DFT results

## ordered Hf0.5Zr0.5O2 in No. 7, nearest-neighbor Vac_O–C_O pair, polar orthorhombic phase, Hf and Zr in alternate (001) planes, charge +1, spin 1/2, on the O site with 2 Hf and 2 Zr at a mean 2.19 Å and the O site with 2 Hf and 2 Zr at a mean 2.19 Å, about C1 symmetry, nucleus: O with 2 Hf at 2.03 to 2.21 Å and 1 Zr at 2.11 Å, 2.53 Å from the atom with the most spin
r2SCAN on HSE06 geometries results
remark: this charge is never the stable one
nuclear quadrupole coupling constant of ¹⁷O: 1.76 MHz
local spin population from Voronoi analysis: 0.077 electrons

## hafnium orthosilicate in No. 141, Vac_Hf, charge -3, spin 1/2, about Cs symmetry, nucleus: O with 1 Si at 1.61 Å and 2 Hf at 2.13 to 2.30 Å, 2.74 Å from the atom with the most spin, mean of 2 alike
HSE06 hybrid DFT results
remark: this charge is never the stable one; the sign means little, as η is near 1
nuclear quadrupole coupling constant of ¹⁷O: -2.87 MHz
EFG asymmetry (Vxx − Vyy)/Vzz: 0.93

## monoclinic hafnium dioxide, Fe_Hf, charge 0, spin 2, about C1 symmetry, nucleus: O with 3 Hf at 2.09 to 2.19 Å and 1 Fe at 2.26 Å, 2.26 Å from the atom with the most spin
r2SCAN on HSE06 geometries results
remark: the ground state is unsure
nuclear quadrupole coupling constant of ¹⁷O: -1.36 MHz
local spin population from Voronoi analysis: 0.067 electrons

## B4 zinc(II) oxide, nearest-neighbor Vac_Zn–In_Zn pair, charge 0, spin 1/2, about C1 symmetry, nucleus: O with 4 Zn at 1.96 to 1.99 Å, 3.01 Å from the atom with the most spin
r2SCAN on HSE06 geometries results
nuclear quadrupole coupling constant of ¹⁷O: -0.61 MHz
local spin population from Voronoi analysis: 0.041 electrons

## alpha-quartz silicon dioxide in No. 154, Ir_i, charge +1, spin 1, about C2 symmetry, nucleus: O with 2 Si at 1.66 to 1.67 Å and 1 Ir at 2.08 Å, 2.08 Å from the atom with the most spin, mean of 2 alike
r2SCAN on HSE06 geometries results
nuclear quadrupole coupling constant of ¹⁷O: 5.73 MHz
local spin population from Voronoi analysis: 0.010 electrons

## β-gallia in No. 12, nearest-neighbor Vac_O–N_O pair, charge +2, spin 1/2, on the O site with 4 Ga at a mean 2.01 Å and the O site with 3 Ga at a mean 1.87 Å, about C1 symmetry, nucleus: O with 3 Ga at 1.82 to 1.99 Å, 2.57 Å from the atom with the most spin
r2SCAN on HSE06 geometries results
nuclear quadrupole coupling constant of ¹⁷O: 4.05 MHz
local spin population from Voronoi analysis: 0.068 electrons

## indium gallium zinc oxide in No. 10, Ag_Ga, Ga and Zn ordered in rows, charge -1, spin 1/2, about Cs symmetry, nucleus: O with 1 Ga at 1.90 Å, 2 Zn at 2.02 Å and 1 Ag at 2.15 Å, 2.15 Å from the atom with the most spin
HSE06 hybrid DFT results
remark: the sign means little, as η is near 1
nuclear quadrupole coupling constant of ¹⁷O: 1.54 MHz
EFG asymmetry (Vxx − Vyy)/Vzz: 0.94

## corundum (aluminium oxide), Al_i, charge +2, spin 1/2, about C3 symmetry, nucleus: O with 4 Al at 1.77 to 2.11 Å, 1.77 Å from the atom with the most spin, mean of 3 alike
r2SCAN on HSE06 geometries results
remark: this charge is never the stable one
nuclear quadrupole coupling constant of ¹⁷O: 2.70 MHz
local spin population from Voronoi analysis: 0.012 electrons

## monoclinic ZrO2 in P21/c, interstitial O, charge +1, spin 1/2, about C1 symmetry, nucleus: O with 1 O at 1.36 Å and 3 Zr at 2.20 to 2.38 Å, 1.36 Å from the atom with the most spin
r2SCAN on HSE06 geometries results
remark: this charge is never the stable one
nuclear quadrupole coupling constant of ¹⁷O: -15.3 MHz
local spin population from Voronoi analysis: 0.171 electrons